Simulation summary

4H-SiC in P6₃mc, Mg_Si–Si_C center, hexagonal (h) Si site and quasicubic (k) C site, spin moment 1 μB (q = +1) and 0 μB (q = 0), metastable at q = 0
functional: HISS + one-dimensional multiphonon theory with HSE06 coupling
remark: it has rearranged away from the named sites; one charge is never the lowest (negative U); other routes probably dominate; such values missed their lab check badly, and real capture can be far faster
direct nonradiative multiphonon electron capture cross section at T = 300 K, initial charge state +1: 4.3e-24 cm²

hexagonal GaN, As_N–B_Ga center, spin magnetic moments of 1 and 0 μB in charge states +1 and 0, respectively
functional: r2SCAN + one-dimensional multiphonon theory with HSE06 coupling
remark: other routes probably dominate; such values missed their lab check badly, and real capture can be far faster
direct nonradiative multiphonon electron capture cross section at T = 300 K, initial charge state +1: 4e-23 cm²